DFT results

Q: What does r²SCAN+U give for Li₄Co₃CrO₈ [R-3m, #166]?
A: The mean atomic volume is 8 Å³/atom.